DFT results

Zr<sub>2</sub>Re<sub>3</sub>Ru [P6<sub>3</sub>/mmc] by PBE => theoretical density 13.46 g cm⁻³, energy relative to the most stable decomposition products 30 meV/atom, energy of cohesion 7.49 eV per atom, DOS(E<sub>F</sub>) 0.85 per eV per atom